First-principles data

TASK on r²SCAN geometries gives hexagonal ZnO (P63mc) with Ti substituting for 6.25% of the Zn atoms (2.6×10²¹ cm⁻³) (regularly spaced neutral dopants, constrained to the pristine r2SCAN cell, no SO coupling) (remark: the same calculation in HSE06 missed its lab check; dopant states pin the Fermi level, so the carrier count is an estimate) a calculated doped-minus-undoped band gap difference using the host-like band edges of -0.013 eV.
TASK on r²SCAN geometries predicts that the 4H polytype of SiC (P6₃mc) with nitrogen substituted for 2.08% of its silicon atoms (1.0×10²¹ dopants per cm³) (charge-neutral periodic doping, hexagonal site bonded to 4 carbon atoms, cell fixed to the undoped r2SCAN lattice, dopant site symmetry 3m, no spin-orbit interaction) (remark: not checked against measurements; another form is close in energy, and other methods may prefer it; other states lie between the host-like edges) has a calculated doped-minus-undoped band gap difference using the host-like band edges of 0.060 eV.
DFT-r2SCAN predicts that In2O3 (cubic, Ia-3) with a substitutional Ga content of 4.8×10²⁰/cm³ (1.56% of In lattice sites) (neutral dopant in a periodic supercell, site coordinated by 6 O, undoped r2SCAN lattice parameters, site symmetry -3, without SOC) (remark: the same calculation in HSE06 missed its lab check; another form is close in energy, and other methods may prefer it) has a calculated doped-minus-undoped band gap difference using the host-like band edges of -0.013 eV.
TASK on r²SCAN geometries gives P-substituted Ge (Fd-3m, dopant site fraction 3.12%, dopant density 1.4×10²¹ cm⁻³) (neutral dopants on a regular lattice, r2SCAN cell of the dopant-free crystal, SOC off, L valley used for the CBM) (remark: the same calculation in HSE06 missed its lab check; the band edge that is followed isn't the host's outermost in this method) a calculated doped-minus-undoped band gap difference using the host-like band edges of -0.047 eV.
DFT-r2SCAN gives In2O3 (cubic, Ia-3) with a substitutional F content of 9.5×10²⁰/cm³ (2.08% of O lattice sites) (regularly spaced neutral dopants, constrained to the pristine r2SCAN cell, no SO coupling) (remark: the same calculation in HSE06 missed its lab check) a calculated doped-minus-undoped band gap difference using the host-like band edges of -0.050 eV.
DFT-r2SCAN gives Ge-doped SnO2 (P42/mnm, 6.25% of Sn sites substituted, 1.7×10²¹ cm⁻³) (regularly spaced neutral dopants, constrained to the pristine r2SCAN cell, no SO coupling) (remark: the same calculation in HSE06 missed its lab check) a calculated doped-minus-undoped band gap difference using the host-like band edges of -0.200 eV.
DFT-r2SCAN gives InGaZnO4 (R3m) with Hf on 25% of the In sites (3.1×10²¹ cm⁻³) (crystal with Ga and Zn in separate layers, periodic array of neutral dopants, at the undoped r2SCAN lattice, no spin-orbit coupling) (remark: the same calculation in HSE06 missed its lab check) a calculated doped-minus-undoped band gap difference using the host-like band edges of 0.075 eV.
LAK on r²SCAN+rVV10 geometries gives bromine-doped 2H-WS2 (P63/mmc) at a doping level of 7.7×10²⁰ atoms/cm³ (2.08% S-site substitution) (layered crystal in bulk form, neutral dopant superlattice, r2SCAN+rVV10 cell parameters of the undoped host, SOC excluded) (remark: not checked against measurements; its carriers are neither clearly free nor bound) a calculated doped-minus-undoped band gap difference using the host-like band edges of -0.057 eV.
LAK on r²SCAN geometries gives rhombohedral InGaZnO4 (R3m) with Lu substituting for 25% of the In (3.1×10²¹ dopants per cm³) (crystalline, Ga and Zn in distinct layers, ordered neutral dopants, lattice constants fixed at pristine r2SCAN values, SOC neglected) (remark: the same calculation in HSE06 missed its lab check) a calculated doped-minus-undoped band gap difference using the host-like band edges of 0.277 eV.
TASK on r²SCAN geometries gives Ta-substituted In2O3 (Ia-3, 6.25% of the In sublattice, dopant concentration 1.9×10²¹ cm⁻³) (neutral dopant in a periodic supercell, site coordinated by 6 O, undoped r2SCAN lattice parameters, site symmetry 2, without SOC) (remark: the same calculation in HSE06 missed its lab check; another form is close in energy, and other methods may prefer it; its carriers just fill a band of the ordered array, and might be free in a random alloy) a calculated doped-minus-undoped band gap difference using the host-like band edges of 0.072 eV.
TASK on r²SCAN geometries gives Nb-substituted In2O3 (Ia-3, 6.25% of the In sublattice, dopant concentration 1.9×10²¹ cm⁻³) (neutral dopant in a periodic supercell, site coordinated by 6 O, undoped r2SCAN lattice parameters, site symmetry 2, without SOC) (remark: the same calculation in HSE06 missed its lab check; another form is close in energy, and other methods may prefer it) a calculated doped-minus-undoped band gap difference using the host-like band edges of 0.152 eV.
DFT-r2SCAN gives 4H-SiC (P63mc) with As on 1.56% of the Si sites (7.6×10²⁰ cm⁻³) (periodic array of neutral dopants, site beside 4 C (quasi-cubic), at the undoped r2SCAN lattice, site symmetry 3m, no spin-orbit coupling) (remark: the same calculation in HSE06 missed its lab check; another form is close in energy, and other methods may prefer it) a calculated doped-minus-undoped band gap difference using the host-like band edges of -0.031 eV.
LAK on r²SCAN geometries predicts that InAs (space group F-43m) doped with 6.6×10²⁰ cm⁻³ Be occupying 3.7% of the In sublattice (ordered neutral dopants, r2SCAN+rVV10 lattice parameters of the pristine host, spin-orbit coupling neglected) (remark: the same calculation in HSE06 missed its lab check) has a calculated doped-minus-undoped band gap difference using the host-like band edges of 0.023 eV.
LAK on r²SCAN geometries gives Te-doped Si (Fd-3m, 9.2×10²⁰ cm⁻³, 1.85 at.% substitutional Te) (regularly spaced neutral dopants, constrained to the pristine r2SCAN cell, no SO coupling) (remark: the same calculation in HSE06 missed its lab check) a calculated doped-minus-undoped band gap difference using the host-like band edges of -0.087 eV.
HSE06 on r²SCAN geometries predicts that InP (F-43m) with a substitutional silicon concentration of 1.2×10²¹ cm⁻³ (6.25% of the indium sublattice) (ordered neutral dopants, r2SCAN+rVV10 lattice parameters of the pristine host, spin-orbit coupling neglected) (remark: this method missed its lab check) has a calculated doped-minus-undoped band gap difference using the host-like band edges of -0.121 eV.
LAK on r²SCAN geometries gives P-doped SnO2 (P42/mnm, 4.17% of Sn sites substituted, 1.1×10²¹ cm⁻³) (regularly spaced neutral dopants, constrained to the pristine r2SCAN cell, no SO coupling) (remark: the same calculation in HSE06 missed its lab check) a calculated doped-minus-undoped band gap difference using the host-like band edges of -0.354 eV.
LAK on r²SCAN geometries predicts that SiGe (space group F-43m) doped with 7.3×10²⁰ cm⁻³ Sb occupying 3.12% of the Ge sublattice (neutral dopants arranged periodically in an ordered alloy, fixed undoped r2SCAN cell, without spin-orbit interaction) (remark: the same calculation in HSE06 missed its lab check) has a calculated doped-minus-undoped band gap difference using the host-like band edges of -0.014 eV.
LAK on r²SCAN geometries predicts that the 3C polytype of SiC (F-43m) with tellurium substituting for 3.7% of the silicon at a dopant density of 1.8×10²¹ cm⁻³ (neutral dopants in a periodic supercell, lattice constants fixed at the undoped r2SCAN values, -43m site symmetry, without SOC) (remark: the same calculation in HSE06 missed its lab check; another form is close in energy, and other methods may prefer it) has a calculated doped-minus-undoped band gap difference using the host-like band edges of -0.227 eV.
TASK on r²SCAN geometries gives InAs (space group F-43m) doped with 5.6×10²⁰ cm⁻³ Bi occupying 3.12% of the As sublattice (ordered neutral dopants, r2SCAN+rVV10 lattice parameters of the pristine host, spin-orbit coupling neglected) (remark: the same calculation in HSE06 missed its lab check) a calculated doped-minus-undoped band gap difference using the host-like band edges of -0.057 eV.
TASK on r²SCAN geometries gives rhombohedral InGaZnO4 (R3m) with Al substituting for 25% of the In (3.1×10²¹ dopants per cm³) (crystalline, Ga and Zn in distinct layers, ordered neutral dopants, lattice constants fixed at pristine r2SCAN values, SOC neglected) (remark: the same calculation in HSE06 missed its lab check) a calculated doped-minus-undoped band gap difference using the host-like band edges of 0.054 eV.
LAK on r²SCAN geometries gives SiGe (F-43m) with a substitutional aluminum concentration of 1.5×10²¹ cm⁻³ (6.25% of the silicon sublattice) (neutral dopants arranged periodically in an ordered alloy, fixed undoped r2SCAN cell, without spin-orbit interaction) (remark: the same calculation in HSE06 missed its lab check) a calculated doped-minus-undoped band gap difference using the host-like band edges of -0.079 eV.
r²SCAN on r²SCAN+rVV10 geometries gives 2H-MoSe2 (P63/mmc) with Ta on 12.5% of the Mo sites (2.0×10²¹ cm⁻³) (bulk layered crystal, periodic array of neutral dopants, at the undoped r2SCAN+rVV10 lattice, no spin-orbit coupling) (remark: the same calculation in HSE06 missed its lab check) a calculated doped-minus-undoped band gap difference using the host-like band edges of -0.081 eV.
HSE06 on r²SCAN geometries predicts that SiGe (space group F-43m) doped with 8.7×10²⁰ cm⁻³ Ga occupying 3.7% of the Ge sublattice (neutral dopants arranged periodically in an ordered alloy, fixed undoped r2SCAN cell, without spin-orbit interaction) (remark: this method missed its lab check) has a calculated doped-minus-undoped band gap difference using the host-like band edges of -0.098 eV.
HSE06 on r²SCAN geometries gives the 4H polytype of SiC (P6₃mc) with phosphorus substituted for 2.78% of its carbon atoms (1.3×10²¹ dopants per cm³) (charge-neutral periodic doping, hexagonal site bonded to 4 silicon atoms, cell fixed to the undoped r2SCAN lattice, dopant site symmetry 3m, no spin-orbit interaction) (remark: this method missed its lab check; another form is close in energy, and other methods may prefer it) a calculated doped-minus-undoped band gap difference using the host-like band edges of -0.178 eV.